DFT results

| compound | space group | functional | result |
|---|---|---|---|
| warwickite-type MgFeO(BO3) | - | r²SCAN+U | hole effective mass along c 1.6 m₀; effective hole mass parallel to b 7.1 m₀; a-axis hole effective mass 13 m₀ |
| lithium titanium chloride (LiTiCl4) | P2/m | r²SCAN+U+rVV10 | effective hole mass parallel to b 1.7 m₀ |
| Pb2P2O7 | P-1 | DFT-r2SCAN | hole effective mass at 23° from the b axis 5.8 m₀; effective mass of holes in a direction inclined at 24° to [1−10] 13 m₀; hole effective mass at 12 degrees from the direction perpendicular to the ab plane 27 m₀ |
| lithium strontium gallium phosphide (LiSrGaP2) | C2/m | DFT-r2SCAN | effective hole mass parallel to b 0.26 m₀; hole effective mass at 8° from the c axis 0.66 m₀; hole eff. mass (8° from bc-plane normal) 0.96 m₀ |
| Ga2SbOCl7 | P21/m | r²SCAN+rVV10 | effective hole mass parallel to b 2.4 m₀; hole band mass in a direction inclined at 9° to [100] 2.5 m₀; hole effective mass at 9 degrees from the direction perpendicular to the ab plane 15 m₀ |
| ScOF | Pmmn | r²SCAN+rVV10 | effective hole mass parallel to b 0.99 m₀; a-axis hole effective mass 1.4 m₀ |
| SrZrSi2O7 | P21/c | DFT-r2SCAN | hole effective mass along c 3.1 m₀; effective hole mass parallel to b 5.9 m₀ |
| RbSbO2 | C2/c | DFT-r2SCAN | hole effective mass at 6° from the c axis 1.1 m₀; effective hole mass parallel to b 11 m₀; hole eff. mass (6° from bc-plane normal) 17 m₀ |
| NH4Mg(HSO4)(SO4)·2H2O | P-1 | r²SCAN+rVV10 | hole effective mass at 14° from the b axis 33 m₀; hole effective mass at 16 degrees from the direction perpendicular to the ab plane 40 m₀ |
| lanthanum iron rhenium oxide (La5FeRe3O16) | P-1 | r²SCAN+U | effective mass of holes in a direction inclined at 5° to [1−11] 4.4 m₀; effective mass of holes in a direction inclined at 18° to [1−1−1] 5.5 m₀; effective mass of holes in a direction inclined at 10° to [110] 9.3 m₀ |
| Na5AgGe2S7 | C2/c | DFT-r2SCAN | [101] hole mass 1.7 m₀; effective hole mass parallel to b 5.5 m₀; hole band mass in a direction inclined at 23° to [100] 9.3 m₀ |
| cesium barium lanthanum bromide (CsBa2LaBr8) | Pmmm | r²SCAN+rVV10 | effective hole mass parallel to b 0.52 m₀; a-axis hole effective mass 12 m₀ |
| sodium titanium fluoride (Na2TiF6) | P321 | DFT-r2SCAN | hole effective mass along c 34 m₀ |
| Li5Fe3Sn2O10 | P-1 | r²SCAN+U | hole band mass in a direction inclined at 3° to [100] 21 m₀ |
| CsBePO4 | Pnma | DFT-r2SCAN | effective hole mass parallel to b 1.1 m₀; hole effective mass along c 1.2 m₀ |
| rubidium lithium manganese telluride (RbLiMnTe2) | I-4m2 | r²SCAN+rVV10 | hole effective mass in the ab plane 1.3 m₀; hole effective mass along c 0.44 m₀ |